{"formula": "Hg2Ni3TeO8", "sg": "P4332", "case": "temperature: 300", "xc": "GGA-PBEsol", "four-phonon scattering fraction for heat-carrying phonons at 300 K (BTE, PBEsol) [%]": 10.5, "Λ_50 (PBEsol phonon BTE, 300 K) [nm]": 9.2}